Calculated properties

YAgSeS in P3m1, -1% biaxial strain in the (0001) plane | PBEsol | theoretical band gap E_g 1.49 eV
Hg2SiSeS3 in P1 | r²SCAN | average volume per atom 24.2 Å³/atom
tetragonal perovskite SrNbO3 in I4/mcm | mBEEF (remark: doubtful: it includes the strain energy of another functional's geometry) | formation energy per atom -3.07 eV atom⁻¹
ZrHf2CuN in P4/mmm | r²SCAN | crystal density 10.47 g/cm^3 | ⟨d_NN⟩ 2.360 angstrom | a-axis length 4.348 angstrom | unit-cell edge length c 4.412 angstrom | ⟨d_NN⟩ (Hf site, 2-fold coordination) 2.174 angstrom
Ca2RhNi2 in Immm | r²SCAN | electron-phonon interaction constant lambda 0.140 | electronic mean free path at T = 300 K 17.08 nm
Cs3AgBr4 in Pm-3m | r²SCAN | conduction-band effective mass 0.40 m₀
TiMo2B4 in Immm | r²SCAN | formation energy per atom -0.76 eV atom⁻¹
Al4NP2Sb in P-4m2, +1.6% biaxial strain parallel to (110), zero out-of-plane strain | r2SCAN+SOC | theoretical minimum vertical band gap 0.505 eV